Relaxed structures from a DFT study of the etch step (*N)2Si(OH)2 + H2O(g) → (*N)Si(OH)3 + *NH (H2O breaking the Si-N back bond, with a neighbouring group of the surface as the proton's relay; once the site has reacted with 1 H2O) on amorphous Si3N4 with 4.3 NH2 and 4.3 NH per nm²

They can include metastable forms, forms that only their symmetry keeps from distorting, and reference structures, such as a clean host or a free molecule. Many lattices were held, and may come from another functional. Learned potentials proposed many of the starting structures, and made any amorphous part.

A slab (31 H, 45 N, 3 O and 31 Si atoms), relaxed in r2SCAN+rVV10 with the first 39 atoms held:
110
Lattice="10.7284 0 0 0.5929 10.8538 0 0 0 22.5" pbc="T T F"
H 2.188 4.547 6
H 5.754 2.33 6.18
H 10.494 4.261 6.169
H 3.997 7.335 6.398
H 6.981 8.052 6.418
H 3.483 2.948 6.589
H 6.258 10.457 6.727
H 5.228 4.859 6.786
Si 1.007 4.577 6.898
H 1.956 8.568 7.009
H 10.335 1.802 7.179
N 3.734 6.919 7.282
Si 5.192 1.868 7.478
N 3.711 2.662 7.536
N 8.811 6.255 7.483
H 2.967 10.382 7.474
N 5.474 0.144 7.553
H 8.732 0.884 7.606
H 11.187 8.916 7.608
N 0.959 6.191 7.706
Si 7.428 7.49 7.714
N 8.138 0.096 7.828
Si 4.791 5.75 7.882
Si 2.231 7.385 7.867
N 10.335 8.554 8.019
N 1.193 3.546 8.275
Si 10.277 6.88 8.401
N 3.258 10.443 8.433
Si 10.619 2.415 8.501
N 6.178 6.616 8.522
Si 6.697 0.455 8.707
N 6.376 2.136 8.839
Si 2.889 3.427 8.774
Si 9.291 9.658 8.783
Si 8.696 4.95 8.914
N 7.897 8.588 8.904
N 9.094 3.269 8.985
N 3.942 4.813 9.137
N 2.371 7.853 9.543
Si 2.259 0.791 9.62
N 0.538 1.141 9.56
Si 3.495 9.258 9.63
Si 7.487 3.027 9.849
N 9.809 5.985 9.778
N 7.288 4.745 9.911
N 3.044 2.27 10.017
N 4.992 8.628 10.005
Si 6.65 8.919 10.047
Si 6.451 6.214 10.216
N 7.113 10.529 10.345
N 9.653 10.523 10.318
Si 3.986 5.103 10.821
N 3.427 10.555 10.806
Si 10.532 0.271 10.905
H 0.258 3.684 10.961
Si 2.002 7.078 11.139
N 7.076 7.593 11.098
N 5.056 6.298 11.252
N 2.418 5.387 11.44
Si 10.044 5.731 11.43
N 7.739 2.403 11.455
N 4.729 3.766 11.52
Si 8.435 10.327 11.514
Si 3.694 2.461 11.613
N 10.267 4.034 11.587
Si 4.713 7.955 11.626
N 0.962 9.682 11.612
N 0.411 7.027 11.781
N 3.051 8.04 12.148
N 4.753 1.252 12.208
N 10.528 1.392 12.26
Si 9.359 2.721 12.253
Si 4.38 10.711 12.261
H 5.138 4.003 12.423
Si 10.657 8.563 12.43
N 8.983 8.852 12.381
Si 6.439 1.737 12.56
N 8.821 6.054 12.587
Si 7.942 7.504 12.554
N 5.273 9.289 12.595
N 2.345 2.8 12.691
Si 2.145 9.404 12.838
N 7.397 0.362 12.908
Si 2.277 4.524 12.981
H 8.443 5.262 13.101
Si 1.325 1.493 13.233
N 2.341 0.027 13.297
H 5.8 9.15 13.452
H 0.561 5.728 13.695
H 7.919 10.66 13.749
N 6.186 2.796 13.867
N 9.026 3.271 13.864
O 0.965 4.878 13.916
O 3.574 4.977 13.884
N 0.886 8.806 13.882
N 6.993 7.596 14.006
H 6.228 6.932 14.091
H 6.897 3.42 14.211
H 9.815 3.805 14.221
H 5.353 2.729 14.438
H 8.726 2.578 14.538
H 1.037 8.102 14.592
H 3.665 4.391 14.661
N 1.024 1.787 14.924
H 7.544 7.547 14.856
H 0.369 2.525 15.147
H 0.738 0.941 15.407
H 2.695 2.416 15.46
O 3.56 2.848 15.692
H 3.602 2.833 16.652

A slab (31 H, 45 N, 3 O and 31 Si atoms), relaxed in r2SCAN+rVV10 with the first 39 atoms held:
110
Lattice="10.7284 0 0 0.5929 10.8538 0 0 0 22.5" pbc="T T F"
H 2.188 4.547 6
H 5.754 2.33 6.18
H 10.494 4.261 6.169
H 3.997 7.335 6.398
H 6.981 8.052 6.418
H 3.483 2.948 6.589
H 6.258 10.457 6.727
H 5.228 4.859 6.786
Si 1.007 4.577 6.898
H 1.956 8.568 7.009
H 10.335 1.802 7.179
N 3.734 6.919 7.282
Si 5.192 1.868 7.478
N 3.711 2.662 7.536
N 8.811 6.255 7.483
H 2.967 10.382 7.474
N 5.474 0.144 7.553
H 8.732 0.884 7.606
H 11.187 8.916 7.608
N 0.959 6.191 7.706
Si 7.428 7.49 7.714
N 8.138 0.096 7.828
Si 4.791 5.75 7.882
Si 2.231 7.385 7.867
N 10.335 8.554 8.019
N 1.193 3.546 8.275
Si 10.277 6.88 8.401
N 3.258 10.443 8.433
Si 10.619 2.415 8.501
N 6.178 6.616 8.522
Si 6.697 0.455 8.707
N 6.376 2.136 8.839
Si 2.889 3.427 8.774
Si 9.291 9.658 8.783
Si 8.696 4.95 8.914
N 7.897 8.588 8.904
N 9.094 3.269 8.985
N 3.942 4.813 9.137
N 2.371 7.853 9.543
Si 2.26 0.79 9.617
N 0.54 1.145 9.561
Si 3.49 9.258 9.631
Si 7.484 3.029 9.848
N 9.813 5.967 9.773
N 7.289 4.747 9.911
N 3.052 2.266 10.007
N 4.989 8.631 10.003
Si 6.647 8.923 10.045
Si 6.451 6.218 10.217
N 7.116 10.531 10.344
N 9.655 10.531 10.317
Si 3.986 5.103 10.822
N 3.422 10.556 10.804
Si 10.534 0.281 10.909
H 0.3 3.707 11.128
Si 1.998 7.076 11.141
N 7.071 7.602 11.098
N 5.056 6.298 11.252
Si 10.025 5.771 11.432
N 7.732 2.411 11.459
N 4.735 3.767 11.517
N 2.424 5.384 11.458
Si 8.438 10.33 11.512
Si 3.707 2.454 11.596
Si 4.71 7.956 11.624
N 0.959 9.703 11.63
N 10.26 4.068 11.691
N 0.395 7.057 11.728
N 3.049 8.041 12.145
N 4.757 1.24 12.189
N 10.533 1.413 12.261
Si 9.331 2.707 12.28
Si 4.374 10.706 12.258
H 5.148 3.996 12.421
Si 10.657 8.566 12.428
N 8.981 8.861 12.383
Si 6.428 1.731 12.56
N 8.79 6.069 12.575
Si 7.927 7.526 12.56
N 5.273 9.288 12.593
N 2.372 2.789 12.675
Si 2.14 9.397 12.85
N 7.406 0.371 12.908
Si 2.309 4.514 13.004
H 8.42 5.281 13.096
Si 1.345 1.497 13.234
N 2.342 0.02 13.302
H 10.946 4.619 13.317
H 5.784 9.148 13.46
H 7.912 10.655 13.74
N 6.142 2.778 13.871
N 8.942 3.181 13.905
O 0.973 4.82 13.905
O 3.562 4.982 13.945
N 0.887 8.773 13.883
N 6.991 7.622 14.02
H 6.226 6.959 14.117
H 6.835 3.41 14.239
H 5.298 2.695 14.424
H 9.683 3.658 14.404
H 8.572 2.446 14.496
H 1.045 8 14.518
H 3.666 4.371 14.702
N 1.055 1.812 14.921
H 7.555 7.575 14.861
H 0.518 2.64 15.146
H 0.669 1.014 15.414
H 2.733 2.37 15.464
O 3.595 2.81 15.697
H 3.648 2.776 16.656

A slab (31 H, 45 N, 3 O and 31 Si atoms), relaxed in r2SCAN+rVV10 with the first 39 atoms held:
110
Lattice="10.7284 0 0 0.5929 10.8538 0 0 0 22.5" pbc="T T F"
H 2.188 4.547 6
H 5.754 2.33 6.18
H 10.494 4.261 6.169
H 3.997 7.335 6.398
H 6.981 8.052 6.418
H 3.483 2.948 6.589
H 6.258 10.457 6.727
H 5.228 4.859 6.786
Si 1.007 4.577 6.898
H 1.956 8.568 7.009
H 10.335 1.802 7.179
N 3.734 6.919 7.282
Si 5.192 1.868 7.478
N 3.711 2.662 7.536
N 8.811 6.255 7.483
H 2.967 10.382 7.474
N 5.474 0.144 7.553
H 8.732 0.884 7.606
H 11.187 8.916 7.608
N 0.959 6.191 7.706
Si 7.428 7.49 7.714
N 8.138 0.096 7.828
Si 4.791 5.75 7.882
Si 2.231 7.385 7.867
N 10.335 8.554 8.019
N 1.193 3.546 8.275
Si 10.277 6.88 8.401
N 3.258 10.443 8.433
Si 10.619 2.415 8.501
N 6.178 6.616 8.522
Si 6.697 0.455 8.707
N 6.376 2.136 8.839
Si 2.889 3.427 8.774
Si 9.291 9.658 8.783
Si 8.696 4.95 8.914
N 7.897 8.588 8.904
N 9.094 3.269 8.985
N 3.942 4.813 9.137
N 2.371 7.853 9.543
Si 2.258 0.789 9.62
N 0.538 1.138 9.553
Si 3.497 9.256 9.626
Si 7.486 3.031 9.842
N 9.811 5.967 9.772
N 7.283 4.745 9.903
N 3.036 2.273 10.024
N 4.992 8.623 10.002
Si 6.651 8.919 10.048
Si 6.448 6.214 10.218
N 7.109 10.532 10.345
N 9.649 10.523 10.317
Si 3.97 5.107 10.821
N 3.434 10.553 10.802
Si 10.529 0.274 10.899
H 0.287 3.696 11.011
Si 1.991 7.085 11.132
N 7.073 7.593 11.103
N 5.049 6.296 11.257
N 2.393 5.383 11.425
Si 10.051 5.751 11.427
N 7.737 2.424 11.452
N 4.703 3.774 11.535
Si 8.431 10.331 11.516
Si 3.681 2.462 11.623
Si 4.714 7.957 11.625
N 0.972 9.699 11.616
N 10.311 4.051 11.653
N 0.393 7.066 11.715
N 4.746 1.261 12.228
N 10.516 1.396 12.241
N 3.05 8.028 12.162
Si 9.348 2.727 12.267
Si 4.377 10.712 12.259
H 5.131 3.996 12.433
Si 10.659 8.571 12.418
N 8.982 8.864 12.382
Si 6.439 1.756 12.551
N 8.805 6.048 12.562
Si 7.95 7.509 12.556
N 5.27 9.29 12.595
N 2.339 2.798 12.717
N 7.378 0.37 12.901
Si 2.142 9.408 12.851
Si 2.207 4.52 12.968
Si 1.281 1.498 13.24
H 8.552 5.285 13.186
N 2.345 0.04 13.297
H 5.81 9.145 13.443
H 10.837 4.876 13.707
N 6.211 2.861 13.824
H 7.928 10.688 13.756
N 9.027 3.218 13.895
O 3.518 4.893 13.936
N 0.88 8.795 13.874
O 1.023 5.029 13.965
N 7.026 7.619 14.023
H 6.875 3.575 14.073
H 6.36 6.871 14.187
H 3.459 5.793 14.278
H 8.383 2.613 14.393
H 9.909 3.145 14.417
H 5.468 2.744 14.506
H 1.007 8.056 14.554
N 0.735 1.879 14.825
H 3.571 1.791 14.949
H 7.598 7.713 14.855
H 3.59 3.313 15.11
H 0.13 1.173 15.232
H 1.465 2.112 15.491
O 3.781 2.486 15.587

A slab (31 H, 45 N, 3 O and 31 Si atoms), relaxed in r2SCAN+rVV10 with the first 39 atoms held:
110
Lattice="10.7284 0 0 0.5929 10.8538 0 0 0 22.5" pbc="T T F"
H 2.188 4.547 6
H 5.754 2.33 6.18
H 10.494 4.261 6.169
H 3.997 7.335 6.398
H 6.981 8.052 6.418
H 3.483 2.948 6.589
H 6.258 10.457 6.727
H 5.228 4.859 6.786
Si 1.007 4.577 6.898
H 1.956 8.568 7.009
H 10.335 1.802 7.179
N 3.734 6.919 7.282
Si 5.192 1.868 7.478
N 3.711 2.662 7.536
N 8.811 6.255 7.483
H 2.967 10.382 7.474
N 5.474 0.144 7.553
H 8.732 0.884 7.606
H 11.187 8.916 7.608
N 0.959 6.191 7.706
Si 7.428 7.49 7.714
N 8.138 0.096 7.828
Si 4.791 5.75 7.882
Si 2.231 7.385 7.867
N 10.335 8.554 8.019
N 1.193 3.546 8.275
Si 10.277 6.88 8.401
N 3.258 10.443 8.433
Si 10.619 2.415 8.501
N 6.178 6.616 8.522
Si 6.697 0.455 8.707
N 6.376 2.136 8.839
Si 2.889 3.427 8.774
Si 9.291 9.658 8.783
Si 8.696 4.95 8.914
N 7.897 8.588 8.904
N 9.094 3.269 8.985
N 3.942 4.813 9.137
N 2.371 7.853 9.543
N 0.531 1.137 9.547
Si 2.248 0.793 9.61
Si 3.478 9.271 9.651
N 9.818 5.963 9.775
Si 7.489 3.025 9.855
N 7.294 4.751 9.915
N 3.026 2.271 10.001
N 4.988 8.649 9.972
Si 6.632 8.949 10
Si 6.437 6.211 10.213
N 7.121 10.537 10.336
N 9.66 10.51 10.292
N 3.399 10.581 10.817
Si 10.539 0.242 10.878
Si 3.986 5.067 10.858
H 0.361 3.668 11.116
Si 2.048 7.112 11.13
N 5.062 6.267 11.237
N 6.941 7.668 11.15
Si 10.072 5.731 11.432
N 7.752 2.401 11.459
N 4.74 3.708 11.502
Si 8.453 10.275 11.48
Si 3.704 2.396 11.577
N 2.517 5.477 11.626
Si 4.858 7.961 11.611
N 0.973 9.653 11.576
N 10.316 4.027 11.675
N 0.441 7.019 11.727
N 3.129 8.104 12.104
N 4.775 1.194 12.179
N 10.501 1.33 12.243
Si 9.366 2.675 12.278
N 8.996 8.792 12.279
Si 4.328 10.69 12.303
H 5.156 3.919 12.409
Si 10.662 8.529 12.383
Si 6.443 1.681 12.545
N 8.783 6.032 12.526
Si 7.92 7.492 12.558
N 2.375 2.518 12.674
N 5.26 9.285 12.696
H 8.243 5.234 12.845
Si 2.119 9.365 12.841
H 6.219 9.599 12.835
N 7.316 0.234 12.868
H 0.503 4.331 13.175
Si 1.262 1.339 13.266
Si 2.446 5.284 13.412
N 2.912 10.765 13.375
H 2.843 2.786 13.547
H 3.118 7.318 13.659
N 0.842 8.765 13.841
H 8.264 10.821 13.775
N 6.24 2.739 13.859
N 9.053 3.045 13.94
O 1.007 4.736 13.922
O 3.664 4.337 14.042
N 6.995 7.402 13.988
H 9.449 3.927 14.249
H 6.257 8.048 14.226
H 7.086 3.063 14.318
O 2.756 6.64 14.27
H 5.431 2.641 14.452
H 0.99 8.036 14.527
H 9.433 2.326 14.555
H 4.242 4.899 14.57
H 7.451 7.028 14.808
N 0.809 1.708 14.882
H 0.84 2.689 15.139
H 1.274 1.146 15.581

A slab (31 H, 45 N, 3 O and 31 Si atoms), relaxed in r2SCAN+rVV10 with the first 39 atoms held:
110
Lattice="10.7284 0 0 0.5929 10.8538 0 0 0 22.5" pbc="T T F"
H 2.188 4.547 6
H 5.754 2.33 6.18
H 10.494 4.261 6.169
H 3.997 7.335 6.398
H 6.981 8.052 6.418
H 3.483 2.948 6.589
H 6.258 10.457 6.727
H 5.228 4.859 6.786
Si 1.007 4.577 6.898
H 1.956 8.568 7.009
H 10.335 1.802 7.179
N 3.734 6.919 7.282
Si 5.192 1.868 7.478
N 3.711 2.662 7.536
N 8.811 6.255 7.483
H 2.967 10.382 7.474
N 5.474 0.144 7.553
H 8.732 0.884 7.606
H 11.187 8.916 7.608
N 0.959 6.191 7.706
Si 7.428 7.49 7.714
N 8.138 0.096 7.828
Si 4.791 5.75 7.882
Si 2.231 7.385 7.867
N 10.335 8.554 8.019
N 1.193 3.546 8.275
Si 10.277 6.88 8.401
N 3.258 10.443 8.433
Si 10.619 2.415 8.501
N 6.178 6.616 8.522
Si 6.697 0.455 8.707
N 6.376 2.136 8.839
Si 2.889 3.427 8.774
Si 9.291 9.658 8.783
Si 8.696 4.95 8.914
N 7.897 8.588 8.904
N 9.094 3.269 8.985
N 3.942 4.813 9.137
N 2.371 7.853 9.543
Si 2.251 0.791 9.613
N 0.536 1.139 9.551
Si 3.491 9.256 9.632
Si 7.484 3.031 9.844
N 9.812 5.966 9.778
N 7.285 4.745 9.903
N 3.031 2.274 10.019
N 4.993 8.646 10.036
Si 6.657 8.916 10.05
Si 6.453 6.217 10.22
N 7.116 10.53 10.344
N 9.655 10.532 10.315
Si 3.975 5.107 10.813
N 3.406 10.556 10.801
Si 10.536 0.275 10.903
H 0.293 3.705 11.095
Si 1.992 7.077 11.146
N 7.075 7.595 11.098
N 5.051 6.293 11.248
N 2.409 5.378 11.442
Si 10.026 5.759 11.442
N 7.727 2.418 11.455
N 4.735 3.768 11.508
Si 8.437 10.334 11.513
Si 3.693 2.463 11.602
Si 4.728 7.948 11.646
N 0.968 9.694 11.62
N 10.281 4.061 11.696
N 0.389 7.059 11.733
N 4.75 1.245 12.158
N 10.536 1.403 12.246
N 3.056 8.022 12.175
Si 4.379 10.706 12.231
Si 9.334 2.712 12.283
H 5.134 4.056 12.394
Si 10.648 8.571 12.427
N 8.969 8.864 12.367
Si 6.419 1.728 12.539
N 8.777 6.053 12.578
Si 7.919 7.518 12.579
N 5.296 9.29 12.611
N 2.38 2.796 12.724
N 7.402 0.382 12.907
Si 2.139 9.402 12.854
Si 2.282 4.521 13.003
Si 1.311 1.507 13.242
H 8.49 5.265 13.153
N 2.363 0.025 13.307
H 5.395 9.185 13.614
H 10.916 4.863 13.656
H 7.857 10.662 13.728
N 6.115 2.686 13.946
N 8.952 3.154 13.915
O 3.622 4.865 13.914
N 0.876 8.8 13.88
O 1.081 5.005 13.987
N 6.993 7.481 14.037
H 5.171 3.01 14.116
H 3.779 5.804 14.061
H 6.78 3.389 14.241
H 8.406 2.446 14.397
H 9.831 3.183 14.44
H 0.999 8.065 14.565
H 6.864 8.334 14.565
H 7.275 6.753 14.682
N 0.77 1.902 14.825
H 3.916 0.157 14.976
H 5.268 0.878 15.069
O 4.84 0.025 15.245
H 0.213 1.184 15.275
H 1.483 2.224 15.467

A slab (31 H, 45 N, 3 O and 31 Si atoms), relaxed in r2SCAN+rVV10 with the first 39 atoms held:
110
Lattice="10.7284 0 0 0.5929 10.8538 0 0 0 22.5" pbc="T T F"
H 2.188 4.547 6
H 5.754 2.33 6.18
H 10.494 4.261 6.169
H 3.997 7.335 6.398
H 6.981 8.052 6.418
H 3.483 2.948 6.589
H 6.258 10.457 6.727
H 5.228 4.859 6.786
Si 1.007 4.577 6.898
H 1.956 8.568 7.009
H 10.335 1.802 7.179
N 3.734 6.919 7.282
Si 5.192 1.868 7.478
N 3.711 2.662 7.536
N 8.811 6.255 7.483
H 2.967 10.382 7.474
N 5.474 0.144 7.553
H 8.732 0.884 7.606
H 11.187 8.916 7.608
N 0.959 6.191 7.706
Si 7.428 7.49 7.714
N 8.138 0.096 7.828
Si 4.791 5.75 7.882
Si 2.231 7.385 7.867
N 10.335 8.554 8.019
N 1.193 3.546 8.275
Si 10.277 6.88 8.401
N 3.258 10.443 8.433
Si 10.619 2.415 8.501
N 6.178 6.616 8.522
Si 6.697 0.455 8.707
N 6.376 2.136 8.839
Si 2.889 3.427 8.774
Si 9.291 9.658 8.783
Si 8.696 4.95 8.914
N 7.897 8.588 8.904
N 9.094 3.269 8.985
N 3.942 4.813 9.137
N 2.371 7.853 9.543
Si 2.258 0.789 9.62
N 0.538 1.139 9.554
Si 3.497 9.256 9.626
Si 7.486 3.031 9.842
N 9.811 5.967 9.772
N 7.283 4.745 9.903
N 3.036 2.273 10.024
N 4.992 8.623 10.002
Si 6.651 8.918 10.049
Si 6.448 6.214 10.218
N 7.109 10.531 10.345
N 9.649 10.523 10.317
Si 3.97 5.107 10.821
N 3.434 10.553 10.802
Si 10.529 0.273 10.899
H 0.287 3.696 11.01
Si 1.991 7.085 11.131
N 7.075 7.592 11.102
N 5.049 6.296 11.257
N 2.393 5.384 11.425
Si 10.051 5.75 11.427
N 7.737 2.424 11.452
N 4.702 3.775 11.536
Si 8.431 10.33 11.516
Si 3.68 2.462 11.623
Si 4.712 7.957 11.625
N 0.972 9.699 11.616
N 10.312 4.051 11.653
N 0.392 7.066 11.715
N 4.746 1.261 12.229
N 10.515 1.396 12.242
N 3.049 8.028 12.161
Si 9.348 2.727 12.267
Si 4.377 10.711 12.26
H 5.132 3.996 12.434
Si 10.659 8.571 12.418
N 8.982 8.864 12.383
Si 6.439 1.756 12.551
N 8.806 6.048 12.563
Si 7.951 7.509 12.556
N 5.269 9.289 12.595
N 2.338 2.797 12.715
N 7.378 0.37 12.901
Si 2.142 9.408 12.852
Si 2.206 4.52 12.967
Si 1.281 1.498 13.24
H 8.55 5.284 13.184
N 2.345 0.039 13.298
H 5.812 9.144 13.442
H 10.837 4.89 13.708
N 6.212 2.862 13.824
H 7.929 10.688 13.756
N 9.028 3.218 13.895
O 3.516 4.891 13.938
N 0.88 8.795 13.875
O 1.024 5.032 13.966
N 7.026 7.619 14.022
H 6.878 3.574 14.072
H 6.357 6.873 14.185
H 3.438 5.778 14.308
H 8.386 2.611 14.394
H 9.91 3.15 14.415
H 5.469 2.747 14.506
H 1.006 8.056 14.555
N 0.735 1.88 14.825
H 7.597 7.713 14.855
H 3.578 1.778 14.966
H 3.587 3.305 15.092
H 0.128 1.177 15.232
H 1.465 2.114 15.491
O 3.781 2.489 15.588

A slab (31 H, 45 N, 3 O and 31 Si atoms), relaxed in r2SCAN+rVV10 with the first 39 atoms held:
110
Lattice="10.7284 0 0 0.5929 10.8538 0 0 0 22.5" pbc="T T F"
H 2.188 4.547 6
H 5.754 2.33 6.18
H 10.494 4.261 6.169
H 3.997 7.335 6.398
H 6.981 8.052 6.418
H 3.483 2.948 6.589
H 6.258 10.457 6.727
H 5.228 4.859 6.786
Si 1.007 4.577 6.898
H 1.956 8.568 7.009
H 10.335 1.802 7.179
N 3.734 6.919 7.282
Si 5.192 1.868 7.478
N 3.711 2.662 7.536
N 8.811 6.255 7.483
H 2.967 10.382 7.474
N 5.474 0.144 7.553
H 8.732 0.884 7.606
H 11.187 8.916 7.608
N 0.959 6.191 7.706
Si 7.428 7.49 7.714
N 8.138 0.096 7.828
Si 4.791 5.75 7.882
Si 2.231 7.385 7.867
N 10.335 8.554 8.019
N 1.193 3.546 8.275
Si 10.277 6.88 8.401
N 3.258 10.443 8.433
Si 10.619 2.415 8.501
N 6.178 6.616 8.522
Si 6.697 0.455 8.707
N 6.376 2.136 8.839
Si 2.889 3.427 8.774
Si 9.291 9.658 8.783
Si 8.696 4.95 8.914
N 7.897 8.588 8.904
N 9.094 3.269 8.985
N 3.942 4.813 9.137
N 2.371 7.853 9.543
Si 2.256 0.79 9.616
N 0.538 1.141 9.556
Si 3.494 9.255 9.627
Si 7.485 3.03 9.845
N 9.813 5.964 9.776
N 7.284 4.746 9.905
N 3.043 2.271 10.017
N 4.992 8.629 10.004
Si 6.651 8.921 10.049
Si 6.452 6.217 10.217
N 7.111 10.533 10.346
N 9.65 10.528 10.318
Si 3.972 5.114 10.814
N 3.423 10.554 10.8
Si 10.529 0.278 10.904
H 0.302 3.691 11.09
Si 1.993 7.081 11.138
N 7.076 7.596 11.102
N 5.054 6.297 11.252
N 2.405 5.382 11.434
Si 10.046 5.752 11.437
N 7.724 2.423 11.458
N 4.705 3.779 11.535
Si 8.433 10.335 11.519
Si 3.68 2.462 11.613
Si 4.712 7.957 11.626
N 0.967 9.702 11.621
N 10.296 4.056 11.692
N 0.393 7.064 11.722
N 4.743 1.255 12.197
N 10.515 1.402 12.248
N 3.05 8.037 12.152
Si 4.376 10.708 12.245
Si 9.332 2.721 12.284
H 5.141 4.053 12.409
Si 10.658 8.571 12.424
N 8.98 8.869 12.386
Si 6.419 1.743 12.552
N 8.801 6.057 12.572
Si 7.943 7.517 12.561
N 5.273 9.293 12.592
N 2.347 2.798 12.698
Si 2.141 9.404 12.85
N 7.382 0.378 12.909
Si 2.279 4.522 12.991
Si 1.29 1.512 13.238
H 8.523 5.291 13.181
N 2.349 0.035 13.298
H 5.792 9.151 13.454
H 10.923 4.871 13.716
H 7.904 10.678 13.752
N 6.137 2.752 13.919
N 8.97 3.175 13.916
O 3.615 4.912 13.906
N 0.884 8.79 13.877
O 1.102 5.033 13.995
N 7.009 7.624 14.02
H 5.186 3.015 14.147
H 6.784 3.482 14.182
H 6.298 6.911 14.156
H 8.378 2.514 14.409
H 9.849 3.169 14.443
H 1.021 8.044 14.548
H 3.363 5.414 14.687
N 0.775 1.897 14.83
H 7.569 7.677 14.863
H 3.363 0.574 14.983
H 0.159 1.204 15.243
H 4.663 1.32 15.323
H 1.549 2.059 15.469
O 3.823 1.039 15.705

A slab (31 H, 45 N, 3 O and 31 Si atoms), relaxed in r2SCAN+rVV10 with the first 39 atoms held:
110
Lattice="10.7284 0 0 0.5929 10.8538 0 0 0 22.5" pbc="T T F"
H 2.188 4.547 6
H 5.754 2.33 6.18
H 10.494 4.261 6.169
H 3.997 7.335 6.398
H 6.981 8.052 6.418
H 3.483 2.948 6.589
H 6.258 10.457 6.727
H 5.228 4.859 6.786
Si 1.007 4.577 6.898
H 1.956 8.568 7.009
H 10.335 1.802 7.179
N 3.734 6.919 7.282
Si 5.192 1.868 7.478
N 3.711 2.662 7.536
N 8.811 6.255 7.483
H 2.967 10.382 7.474
N 5.474 0.144 7.553
H 8.732 0.884 7.606
H 11.187 8.916 7.608
N 0.959 6.191 7.706
Si 7.428 7.49 7.714
N 8.138 0.096 7.828
Si 4.791 5.75 7.882
Si 2.231 7.385 7.867
N 10.335 8.554 8.019
N 1.193 3.546 8.275
Si 10.277 6.88 8.401
N 3.258 10.443 8.433
Si 10.619 2.415 8.501
N 6.178 6.616 8.522
Si 6.697 0.455 8.707
N 6.376 2.136 8.839
Si 2.889 3.427 8.774
Si 9.291 9.658 8.783
Si 8.696 4.95 8.914
N 7.897 8.588 8.904
N 9.094 3.269 8.985
N 3.942 4.813 9.137
N 2.371 7.853 9.543
Si 2.262 0.791 9.623
N 0.541 1.146 9.567
Si 3.491 9.259 9.627
N 9.82 5.968 9.769
Si 7.488 3.027 9.851
N 7.288 4.748 9.916
N 3.052 2.27 10.015
N 4.988 8.626 9.994
Si 6.646 8.923 10.043
Si 6.437 6.213 10.211
N 7.117 10.529 10.345
N 9.659 10.523 10.321
Si 3.962 5.1 10.822
N 3.431 10.552 10.806
Si 10.54 0.272 10.914
H 0.227 3.686 10.918
Si 1.981 7.073 11.131
N 7.051 7.597 11.101
N 5.042 6.293 11.253
N 2.372 5.372 11.402
Si 10.051 5.738 11.428
N 7.744 2.422 11.466
N 4.714 3.778 11.541
Si 8.439 10.324 11.513
Si 3.695 2.46 11.615
N 10.277 4.035 11.59
Si 4.717 7.957 11.615
N 0.975 9.686 11.618
N 0.385 7.05 11.746
N 4.761 1.253 12.197
N 3.052 8.01 12.164
N 10.535 1.385 12.276
Si 9.382 2.704 12.26
Si 4.385 10.712 12.263
H 5.119 4.01 12.449
Si 10.666 8.566 12.43
N 8.989 8.849 12.381
N 8.77 6.015 12.542
Si 7.945 7.514 12.541
Si 6.445 1.736 12.574
H 8.106 5.247 12.606
N 5.272 9.286 12.589
N 2.348 2.793 12.689
N 7.406 0.36 12.907
Si 2.15 9.395 12.851
Si 2.187 4.504 12.955
N 2.355 0.013 13.303
Si 1.342 1.481 13.277
H 5.797 9.135 13.445
H 7.931 10.659 13.749
H 10.838 4.396 13.82
N 6.157 2.788 13.886
N 9.198 3.164 13.924
O 0.945 4.877 13.936
O 3.472 5.034 13.875
H 3.514 5.999 13.889
N 0.89 8.789 13.882
N 7.023 7.624 14.01
H 8.727 4.03 14.15
H 6.356 6.877 14.181
H 6.91 3.144 14.447
H 5.316 2.641 14.451
H 8.939 2.432 14.574
H 1.017 8.049 14.56
H 7.603 7.712 14.837
N 1.042 1.755 14.947
H 0.42 2.509 15.206
H 3.666 3.704 15.32
H 0.826 0.918 15.477
H 2.958 2.373 15.536
O 3.806 2.824 15.701
